Calculated properties

According to HSE, HfTiNbSn (space group P4mm) (remark: without LO-TO splitting) has a maximum zone-center phonon frequency (no LO-TO splitting) of 259 cm⁻¹. According to HSE, Li2HgSiSe2Te2 (space group Fmm2) ([010]–[100] shear strain: +1.2%) (remark: without LO-TO splitting) has a maximum zone-center phonon frequency (no LO-TO splitting) of 413 cm⁻¹. At the HSE level, B3AlP2Sb2 (space group P3m1) (remark: without LO-TO splitting) shows a maximum zone-center phonon frequency (no LO-TO splitting) of 784 cm⁻¹. According to rVV10, Co2CrTe4 (space group P-42m) (remark: not the ground state; without LO-TO splitting) has a maximum zone-center phonon frequency (no LO-TO splitting) of 299 cm⁻¹. At the GGA-PBEsol level, chalcopyrite copper indium telluride ([110]–[001] shear strain: +1.8%) (remark: without LO-TO splitting) shows a maximum zone-center phonon frequency (no LO-TO splitting) of 180 cm⁻¹. At the BEEF-vdW level, Ag2SbAlTe4 (space group I-4) (remark: without LO-TO splitting) shows a maximum zone-center phonon frequency (no LO-TO splitting) of 274 cm⁻¹. At the r²SCAN+D3(BJ) level, Sn3ZrS7Te (space group P3m1) (remark: without LO-TO splitting) shows a maximum zone-center phonon frequency (no LO-TO splitting) of 354 cm⁻¹. According to r²SCAN, Fr2Mn2BrCl5 (space group Amm2) (ε = +2.4% along [100], all other strain components zero) (remark: not the ground state; without LO-TO splitting) has a maximum zone-center phonon frequency (no LO-TO splitting) of 263 cm⁻¹.